First-principles data

In2Ni3W in P4/mmm, tetragonal / RPA@r2SCAN / energy of formation 0.02 eV per atom
MgB in R-3m / r2SCAN+rVV10 / resistivity times mean free path, ρλ (in the basal plane) 11.49 10⁻¹⁶ Ω m² / resistivity times mean free path, ρλ (along c) 19.17 10⁻¹⁶ Ω m²
HfO2 in Pmn21, orthorhombic / MS1 / calculated band gap 4.30 eV [experiment: HfO2 (monoclinic, P21/c): band gap = 5.7 eV]
BaPtSb2 in P2/m / MS2 / volume 28.7 Å³ per atom
OsB in Immm, orthorhombic / vdW-DF-C09 / volume 10.5 Å³ per atom
Fe3SnGe2 in P6/mmm, hexagonal, -0.5% [11-20] uniaxial strain / GGA-PBEsol / net moment 0.56 μB per atom
Hf3Te2 in I4/mmm, +1.5% uniaxial strain along [100] / r2SCAN+rVV10 / volume 24.9 Å³ per atom
Co3ScLu2C6 in C2, monoclinic / MACE-MPA-0 (machine-learned potential) / volume 11.2 Å³ per atom
Y3BiO4Se2 in Amm2 / GGA-PBEsol (remark: doubtful) / mean electron mass 0.93 electron masses
AuSbS2 in P-1 / r²SCAN / elastic Debye temperature 138.3 K
Zr2NiAu in P4mm / r²SCAN / energy of formation -0.40 eV per atom
ZrSe in Cmcm, orthorhombic / rev-vdW-DF2 / volume 19.8 Å³ per atom